Calculated properties

tetragonal ScAgGe$_{2}$ (No. 129) was studied in PET-MAD-S 1.6 (machine-learned potential) (remark: without LO-TO splitting), where its highest zone-center phonon frequency equals 235 cm-1.
triclinic C$_{10}$H$_{4}$N$_{2}$S$_{2}$ (No. 2) was studied in r²SCAN+D3(BJ) (remark: without LO-TO splitting), where its highest zone-center phonon frequency equals 3217 cm-1.
Within MGGAC, monoclinic KTaI$_{6}$ (No. 12) (remark: doubtful) is found to have a mean electron effective mass of 1.03 m_e.
Rb3KCu2Sb2 (Pm) (-3.6% uniaxial strain along [100], other dimensions held) was studied in PET-OMAD-S (machine-learned potential), where its energy relative to the unstrained cell equals 4.035 meV/atom and its uniaxial stress, positive in tension equals -1.073 GPa.
La5LuSb6 (C2/m) was studied in r2SCAN meta-GGA, where its density equals 6.494 g/cm³, its mean distance to the nearest neighbour equals 3.189 Å, its lattice constant a equals 7.943 Å, its lattice constant b equals 13.76 Å, its lattice constant c equals 7.945 Å and its β of the conventional cell equals 109.5 °.
TaAu3 (I4/mmm) was studied in HSE06 hybrid DFT, where its volume equals 17 Å³/atom.
orthorhombic PdO$_{2}$F (No. 20) (+3% biaxial strain in (010), no Poisson relaxation) was studied in r2SCAN meta-GGA, where its density of states within about 0.2 eV of the Fermi level equals 0.515 states/eV per atom, its energy relative to the unstrained cell equals 10.30 meV/atom and its mean in-plane stress, positive in tension equals 4.074 GPa.
monoclinic Mn$_{6}$ZnSn (No. 6) (at p = 8 GPa) was studied in r2SCAN meta-GGA, where its density of states within about 0.2 eV of the Fermi level equals 0.727 states/eV per atom, its spin polarisation near the Fermi level equals -3.48 % and its largest spin moment on one atom equals 3.788 μB.